| Formula | Symmetry | Method | Atomic volume [Å3/atom] |
|---|---|---|---|
| LiYSSe | R3m | WC | 21.0 |